Simulation summary

According to DFT-r2SCAN, ZrNF [P21/c] has a r2SCAN-BTE κ$_l$ ∥ a at 300 K of 4.56 W m-1 K-1, a BTE-calculated b-direction phonon thermal conductivity κ$_{ph}$ at 300 K in r2SCAN of 7.44 W m-1 K-1, a lattice thermal conductivity along the c axis at 300 K (BTE, r2SCAN) of 9.07 W m-1 K-1, a thermal-conductivity-weighted median phonon mean free path at 300 K from r2SCAN BTE calculations of 9.1 nm, a mean κ$_{lat}$ at 300 K with no phonon–isotope scattering (r2SCAN phonon BTE) of 7.10 W m-1 K-1 and a fractional four-phonon contribution to the inverse lifetime of heat-carrying phonons at 300 K from Boltzmann transport theory at the r2SCAN level of 7.3 %. At the DFT-r2SCAN level, Cu2ZnIn2S5 [Cm] shows a r2SCAN-BTE κ$_l$ ∥ a at 300 K of 8.00 W m-1 K-1, a BTE-calculated b-direction phonon thermal conductivity κ$_{ph}$ at 300 K in r2SCAN of 8.69 W m-1 K-1, a lattice thermal conductivity along the c axis at 300 K (BTE, r2SCAN) of 7.86 W m-1 K-1, a thermal-conductivity-weighted median phonon mean free path at 300 K from r2SCAN BTE calculations of 180.8 nm, a mean κ$_{lat}$ at 300 K with no phonon–isotope scattering (r2SCAN phonon BTE) of 8.21 W m-1 K-1 and a fractional four-phonon contribution to the inverse lifetime of heat-carrying phonons at 300 K from Boltzmann transport theory at the r2SCAN level of 19.3 %.